DFT results

- MoReS4 [Pm], sheet, 1 layer: r2SCAN+D3(BJ)-ATM ΔE_f -0.7 eV/atom
- MnCr2S4 [I41/amd]: LDA calculated E_gap (HOMO-LUMO) 0.023 eV
- trigonal MgZnO2(11-20) [No. 156], 6.6 Å film: PW91 ionisation energy 5.8 eV
- cubic iron(111) [No. 225], 7.9 Å film: PBE (remark: doubtful) surface energy σ 2.8 J/m²; vs experiment: Fe (phase not stated): mean surface energy 2.1 J/m² (generally measured just below melting point)
- AuCu3-type ScIn3, neutral O_i, 32-atom cell: r2SCAN electronic density of states near the Fermi level (within about 0.4 eV) 0.406 states/eV per atom
- antiferrodistortive STO(100), 11.0 Å film: PBEsol electron affinity (EA) 3.8 eV; vs experiment: SrTiO3 (Pm-3m): electron affinity 3.9 eV
- δ-Ni2Al3(0001) [No. 164], 14.8 Å film: LDA (remark: doubtful: it includes the strain energy of another functional's geometry) surface energy σ 2.0 J/m²
- monoclinic HfTaSe4 [No. 10], free-standing 2D crystal, 2 layers: PBE+D3(BJ) average nearest-neighbor distance 2.616 Å, thickness d from the bottommost to the topmost atom 9.392 Å, avg. interlayer spacing 6.101 Å
- rhombohedral TiTaC2 [No. 166]: WC electronic density of states near the Fermi level (within about 0.2 eV) 0.293 states/eV per atom, ⟨v_F⟩ 6.847 10⁵ m/s
- rutile VO2 [P42/mnm]: LDA a-axis lattice constant 4.528 Å, c-axis lattice parameter 2.718 Å, mass per unit volume 4.942 g/cm3, average nearest-neighbor distance 1.880 Å, separation of the closest pair of atoms 1.880 Å; vs experiment: a = 4.53, c = 2.869 Å (rutile, high-temperature tetragonal phase), density 4.65 g/cm³ (tetragonal, theoretical density)
- NbOCl3 [P-421m], N substituting for O, 25% N: r2SCAN+rVV10 total magnetic moment per cell 1 μB, largest local spin magnetic moment μ_spin 0.684 μB
- cubic thallium hexafluorosilicate [No. 225], neutral Va_Tl, 36-atom cell: LAK total magnetic moment per cell 1 μB, largest local spin magnetic moment μ_spin 0.508 μB
- rhombohedral sodium yttrium chloride(11-20) [No. 148], 10.5 Å film: HSE06@PBE calculated bandgap energy 5.9 eV
- orthorhombic tantala(010) [No. 59], 6.5 Å film: vdW-DF-C09 (remark: doubtful: it includes the strain energy of another functional's geometry) surface energy σ 1.1 J/m²
- trigonal Cd2Zn2S3Se [No. 156], P_S (next to 3 Cd and 1 Zn), 16.7% P: PBEsol a-axis lattice constant 3.965 Å, c-axis lattice parameter 13.35 Å, mean distance between the dopant and its 4 nearest neighbours 2.476 Å, ΔV_atom/V_atom -0.275 %
- tetragonal Zr3Si2(100) [No. 127], 3.6 Å film: PBE vacuum work function 3.6 eV